DFT results

Within DFT-r2SCAN, the Ca-Pd-Ag compound Ca3Pd2Ag7 in R-3m is found to have a volume per atom of 20.5 Å³/atom.
strontium calcium yttrium selenide (SrCaY2Se4) in P2/m was studied in r2SCAN+rVV10, where its volume per atom equals 25.5 Å³/atom.